Simulation summary

4H-SiC, substitutional phosphorus impurity at the carbon site adjacent to a vacant carbon site (P(C)–Va(C)), 4H polytype, charge -1, on the C site with 4 Si at 1.88 to 1.90 Å, atom: P with 4 Si at 2.15 to 2.28 Å, part of the defect by r2SCAN ΔSCF (remark: such values missed their lab check, which had only other elements) => P 2p core-level shift with respect to P_Si in the +1 charge state -4.25 eV, initial-state contribution to the P 2p core-level shift relative to substitutional P on the Si site in charge state +1 -3.99 eV, final-state relaxation contribution to the P 2p BE shift (reference: P on the Si sublattice at charge +1) -0.26 eV
ZB InP, phosphorus self-interstitial (P(i)), charge -1, atom: P with 1 P at 2.18 Å and 2 In at 2.46 to 2.50 Å, part of the defect by PBEsol ΔSCF on r2SCAN geometries (remark: such values missed their lab check, which had only other elements; one k-point can split like atoms by about 0.3 eV) => P 2p core-level shift relative to the perfect crystal -0.98 eV
β-Si3N4, substitutional germanium impurity at the silicon site adjacent to a substitutional phosphorus impurity at the silicon site (Ge(Si)–P(Si)), charge +1, atom: P with 4 N at 1.64 to 1.66 Å, part of the defect by PBEsol ΔSCF on r2SCAN geometries (remark: such values missed their lab check, which had only other elements) => P 2p core-level shift with respect to P_Si in the +1 charge state -0.05 eV
HfO2 on the In-terminated (001) face of InP, P atom (bonded to 4 In at 2.55 to 2.56 Å; 7.9 Å into the InP from the interface) in a stack by r2SCAN ΔSCF on HSE06 geometries (remark: atoms' shifts narrowly missed their lab check; one small model of the interface) => core-level shift (CLS) of P 2p from its mean binding energy at interior sites of the InP 0.00 eV
epitaxial In0.5Ga0.5As on InP(001) with no misfit strain relaxation, P atom (bonded to 4 In at 2.55 to 2.56 Å; 8.2 Å into the InP from the interface) in a stack by PBEsol ΔSCF on HSE06 geometries (remark: atoms' shifts narrowly missed their lab check; one small model of the interface; the alloy is an ordered stand-in) => core-level shift (CLS) of P 2p from its mean binding energy at interior sites of the InP 0.00 eV, ΔEB(P 2p, initial state) relative to the InP interior mean 0.00 eV, total minus initial-state P 2p core-level shift (both relative to the mean line inside the InP) 0.00 eV
2H-MoS2, substitutional phosphorus impurity at the sulfur site adjacent to interstitial hydrogen (P(S)–H(i)), 2H polytype, at the measured lattice, charge 0, atom: P with 1 H at 1.40 Å, 3 Mo at 2.37 Å and 1 S at 2.96 Å, part of the defect by PBEsol ΔSCF on r2SCAN geometries (remark: such values missed their lab check, which had only other elements) => P 2p core-level shift with respect to P_S in the -1 charge state 1.46 eV
sinoite (Si2N2O), substitutional carbon impurity at the nitrogen site adjacent to a substitutional phosphorus impurity at the silicon site (C(N)–P(Si)), charge 0, atom: P with 1 O at 1.60 Å, 1 C at 1.65 Å and 2 N at 1.67 to 1.68 Å, part of the defect by PBEsol ΔSCF on r2SCAN geometries (remark: such values missed their lab check, which had only other elements) => P 2p core-level shift with respect to P_Si in the +1 charge state -1.81 eV
wurtzite GaN in #186, substitutional arsenic impurity at the nitrogen site adjacent to a substitutional phosphorus impurity at the nitrogen site (As(N)–P(N)), charge 0, atom: P with 4 Ga at 2.19 to 2.21 Å, part of the defect by r2SCAN ΔSCF (remark: such values missed their lab check, which had only other elements) => P 2p core-level shift with respect to P_Ga in the +2 charge state -6.15 eV, initial-state contribution to the P 2p core-level shift relative to substitutional P on the Ga site in charge state +2 -5.67 eV, final-state relaxation contribution to the P 2p BE shift (reference: P on the Ga sublattice at charge +2) -0.48 eV
α-Al2O3 in R-3c, P on Al's site, charge 0, atom: P with 3 O at 1.73 Å, part of the defect by r2SCAN ΔSCF (remark: such values missed their lab check, which had only other elements) => P 2p core-level shift with respect to P_Al in the +2 charge state -3.89 eV, initial-state contribution to the P 2p core-level shift relative to substitutional P on the Al site in charge state +2 -4.26 eV, final-state relaxation contribution to the P 2p BE shift (reference: P on the Al sublattice at charge +2) 0.37 eV
baddeleyite-type HfO2, substitutional phosphorus impurity at the oxygen site (P(O)), charge -1, on the O site with 3 Hf at 2.04 to 2.14 Å, atom: P with 5 Hf at 2.38 to 3.06 Å and 8 O at 2.72 to 3.07 Å, part of the defect by HSE06 ΔSCF on r2SCAN geometries (remark: such values missed their lab check, which had only other elements) => P 2p core-level shift with respect to P_Hf in the +1 charge state -8.60 eV
alpha-quartz SiO2, substitutional magnesium impurity at the silicon site adjacent to a substitutional phosphorus impurity at the silicon site (Mg(Si)–P(Si)), charge -1, atom: P with 4 O at 1.47 to 1.56 Å, part of the defect by HSE06 ΔSCF on r2SCAN geometries (remark: such values missed their lab check, which had only other elements) => P 2p core-level shift with respect to P_Si in the +1 charge state -2.54 eV
epi-GaP on (001) Si with no strain relaxation, P atom (bonded to 1 Si at 2.30 Å and 3 Ga at 2.36 to 2.41 Å; 1.3 Å into the GaP from the interface) in a stack by PBEsol ΔSCF on HSE06 geometries (remark: atoms' shifts narrowly missed their lab check; one small model of the interface) => core-level shift (CLS) of P 2p from its mean binding energy at interior sites of the GaP 0.13 eV, ΔEB(P 2p, initial state) relative to the GaP interior mean 0.14 eV, total minus initial-state P 2p core-level shift (both relative to the mean line inside the GaP) -0.01 eV